Calculated properties

DFT-r2SCAN run on Sr2Pt7Al12 (P-6) finished: real permittivity ε′ at 633 nm = -2.4, Im(ε) at 633 nm = 18
DFT-r2SCAN run on V2W2Mo3 (C2/m) finished: elastic tensor component C11 = 440 GPa, elastic tensor component C12 = 166 GPa, elastic tensor component C13 = 186 GPa, elastic tensor component C22 = 464 GPa, elastic tensor component C23 = 164 GPa, elastic tensor component C33 = 446 GPa
DFT-r2SCAN run on YScAu2Sn2 (Pm) finished: minimum Au–Sn interatomic distance = 2.77 Å, minimum Sc–Au interatomic distance = 2.78 Å, minimum Y–Au interatomic distance = 2.86 Å
DFT-r2SCAN run on ZrPd₅Si (P4/mmm) finished: elastic tensor component C11 = 250 GPa, elastic tensor component C12 = 161 GPa, elastic tensor component C13 = 137 GPa, elastic tensor component C33 = 280 GPa, elastic tensor component C44 = 67.5 GPa, elastic tensor component C66 = 88.9 GPa
DFT-r2SCAN run on Na₂Cu₂TiSe₄ (C2/m) finished: ⟨q_Bader⟩(Na) = 0.87 e, ⟨q_Bader⟩(Cu) = 0.35 e, ⟨q_Bader⟩(Ti) = 1.72 e, ⟨q_Bader⟩(Se) = -1.04 e
DFT-r2SCAN run on Pd₃Pt₃B₂ (Cmcm) finished: ρλ figure of merit along the worst transport axis = 15.4 ×10⁻¹⁶ Ω m²
r2SCAN+rVV10 shifted to the HSE06 gap run on Na₂InGaTe₄ (I4̄) finished: long-wavelength refractive index = 2.49, optical dielectric constant = 6.21, n at 589 nm = 2.80, optical birefringence (λ → ∞) = 0.089, optical anisotropy Δn (589 nm) = 0.025, photon energy at which the direct absorption coefficient reaches 1 μm⁻¹ = 2.37 eV
r2SCAN+rVV10 run on PaS₄I (P2₁/m) finished: ΔE_hull = 15 meV atom⁻¹, cohesive energy E_c = 4.47 eV/atom, crystallographic density D_x = 4.54 g/cm^3, formation energy with SOC = -1.033 eV/atom
DFT-r2SCAN run on PaPd₆In (P4/mmm) finished: heat of formation = -0.72 eV/atom
r2SCAN+rVV10 run on C₉H₁₁NO₆S (P1̄) finished: average electron effective mass = 17.00 mₑ
DFT-r2SCAN run on SrNiIn₆ (P4/mmm) finished: CIELAB lightness L* = 84, CIE a* = 0.00, CIELAB yellow-blue coordinate b* = 0.00, C* = 0.00
DFT-r2SCAN run on Sc₅In₂ (R3̄m) finished: CIELAB lightness L* = 77, CIE a* = 1, CIELAB yellow-blue coordinate b* = 5, C* = 6
DFT-HSE06 run on NaTl₂IrF₆ (Fm3̄m) finished: calculated E_g = 3.65 eV
r2SCAN+rVV10 run on In2NpBr6 (P21/c) finished: size of the spin moment per neptunium atom with spin-orbit interaction included = 2.83 μB, total spin magnetic moment with spin-orbit coupling = 2.88 μB per formula unit
DFT-r2SCAN run on Mn4ZnAlC2 (P-6m2) finished: plasma frequency ω_p = 2.36 eV, RMS Fermi velocity = 2.63 ×10⁵ m/s, ρ_0 × λ = 26.0 ×10⁻¹⁶ Ω m², minimum plasma frequency = 2.19 eV, ħω_p (max) = 2.68 eV, resistivity scaling figure of merit ρλ for the best axis = 22.7 ×10⁻¹⁶ Ω m²
DFT-r2SCAN run on BaRuAuP (P4/nmm), 99Ru Mössbauer spectrum finished: isomer shift at Ru nuclei with respect to a metallic Ru absorber = -0.38 mm/s, Mössbauer quadrupole coupling of ruthenium = 0.48 mm/s, principal component of the electric field gradient at the ruthenium site = 6.22 ×10²¹ V/m², EFG asymmetry parameter η at the Ru site = 0.00
DFT-r2SCAN run on GdY3Ni4 (Pm) finished: Gd 5d projected DOS at the Fermi level (states/eV per Gd atom) = 0.79, Gd 4f projected DOS at the Fermi level (states/eV per Gd atom) = 0.030, Y 4d projected DOS at the Fermi level (states/eV per Y atom) = 0.75, Ni 3d projected DOS at the Fermi level (states/eV per Ni atom) = 0.32
DFT-HSE06 run on Rb₄NaCe₃Te₈ (R3̄m) finished: largest unsigned sphere-projected magnetic moment among cerium sites = 1.01 μB, largest unsigned sphere-projected magnetic moment among tellurium sites = 0.21 μB
DFT-r2SCAN run on Sc₄Mg₃Ag₂ (C2/m) finished: number of electrons in occupied 3d states per Sc atom = 2.0, occupied Sc 3d band centre relative to E_F = -1.01 eV, number of electrons in occupied 4d states per Ag atom = 9.8, occupied Ag 4d band centre relative to E_F = -5.25 eV
r2SCAN+rVV10 run on CaMg₅Bi₄ (P3̄m1) finished: shear modulus μ = 21.0 GPa, Young modulus = 53.8 GPa, Poisson's ratio = 0.28, crystallographic density D_x = 5.78 g/cm^3, bulk modulus = 41.1 GPa, universal anisotropy factor A_U = 0.23
DFT-r2SCAN run on La₂Pd₃AuAs₄ (P4̄m2) finished: plasma frequency ω_p = 3.43 eV, RMS Fermi velocity = 5.04 ×10⁵ m/s, ρ_0 × λ = 22.9 ×10⁻¹⁶ Ω m², minimum plasma frequency = 2.53 eV, ħω_p (max) = 3.80 eV, resistivity scaling figure of merit ρλ for the best axis = 18.9 ×10⁻¹⁶ Ω m²
r2SCAN shifted to the HSE06 gap with spin–orbit coupling run on CaMg₂BiP (P3m1) finished: calculated excess of the optical onset over the energy gap = 0.83 eV, photon energy at which the direct absorption coefficient reaches 10 μm⁻¹ = 2.04 eV, absorption coefficient at 589 nm from direct transitions = 13 per μm, photovoltaic efficiency limit of a 0.5 μm film from direct optical transitions = 11.4 %
r2SCAN+U run on HfV₂F₈ (C2/m) finished: average spin moment per V atom including induced moments = 3 μB
r2SCAN+rVV10 run on MgHSe (C2/m) finished: volume per atom = 21.9 Å3/atom